Computed values

Crystal; Method; Remark; Reaction energy at infinite separation of the adsorbed species [eV]
CH₃CHC* → CH₂CHC* + H* on Ru(10-15); r2SCAN+rVV10//rev-vdW-DF2; not checked against measurements; -0.66